Simulation summary

With MACE-MPA-0 (machine-learned potential), we obtain for AlSbO4 (space group P21) an energy of formation of -2.0 eV per atom.

Calculations on CaNiSe2 (space group Cmcm) with DFT-r2SCAN yield an energy of formation of -1.1 eV per atom.

With DFT-r2SCAN, we obtain for DyRuSi3 (space group I4mm) an energy of formation of -0.7 eV per atom.

With DFT-r2SCAN, we obtain for Rb2InLaS4 (space group P2/m) an energy of formation of -1.6 eV per atom.

Calculations on MgSnPAs (space group I212121) with PET-OMAD-S (machine-learned potential) yield an energy of formation of -0.3 eV per atom.

With r²SCAN+D3(BJ), we obtain for Au2P2Se3O (space group Cm) an energy of formation of -0.2 eV per atom.

Calculations on InAuO2 (space group P63/mmc) with DFT (LDA) yield an energy of formation of -1.2 eV per atom.

With DFT (LDA), we obtain for Pd2AuCu (space group P4/mmm) (remark: doubtful: it includes the strain energy of another functional's geometry) an energy of formation of -0.1 eV per atom.

With rSCAN, we obtain for CaLaIr (space group I4mm) an energy of formation of -0.5 eV per atom.

Calculations on Pd3Ge2 (space group P-3m1) with PET-MAD-S 1.6 (machine-learned potential) yield an energy of formation of -0.3 eV per atom.

Calculations on PbBi2SnO6 (space group R3) with MACE-MPA-0+D3(BJ) (machine-learned potential) yield an energy of formation of -1.5 eV per atom.

Calculations on AuH4WNS4 (space group I-4) with rVV10 yield an energy of formation of -0.4 eV per atom.

Calculations on Ti2Mo (space group P4/mmm) with MACE-MPA-0 (machine-learned potential) yield an energy of formation of 0.0 eV per atom.

Calculations on MgCd4S5 (space group R3m) with rev-vdW-DF2 (remark: doubtful: it includes the strain energy of another functional's geometry) yield an energy of formation of -0.9 eV per atom.

Calculations on TiPdAl5 (space group P4/mmm) with SevenNet-0 (machine-learned potential) yield an energy of formation of -0.5 eV per atom.

With PET-OMAD-S (machine-learned potential), we obtain for Sc3GaAl3Ge2 (space group P-62m) an energy of formation of -0.6 eV per atom.

With DFT-HSE06, we obtain for Sc4SiSeS2 (space group P2/m) (remark: doubtful: it includes the strain energy of another functional's geometry) an energy of formation of -1.7 eV per atom.

With LAK, we obtain for CaAg5Ga (space group I-4m2) an energy of formation of -0.1 eV per atom.

Calculations on InPbI2Br (space group Cm) with DFT (LDA) yield an energy of formation of -0.9 eV per atom.

With TPSS, we obtain for Cs2KAlCl6 (space group Fm-3m) an energy of formation of -1.9 eV per atom.

With SevenNet-l3i5 (machine-learned potential), we obtain for LaYCu2O4 (space group P-3m1) (superlattice period 1 + 1) an energy of formation of -2.3 eV per atom.

With DFT-HSE06, we obtain for NiAgSn8 (space group C222) an energy of formation of 0.0 eV per atom.

Calculations on YAuOS (space group R-3m) with DFT-PBEsol yield an energy of formation of -1.9 eV per atom.

With PET-OMat-S (machine-learned potential), we obtain for WGe5C6 (space group C222) an energy of formation of 0.6 eV per atom.